{"compound": "hcp Co", "system": "+2% axial strain in the [1-100] direction", "expt.": "unstrained Co (P63/mmc): band gap 0 eV (a metal, no gap)", "method": "HSE06", "remark": "doubtful: it relaxed to a cell whose proportions differ from the given one's by over 8%", "calculated bandgap energy [eV]": 0.00}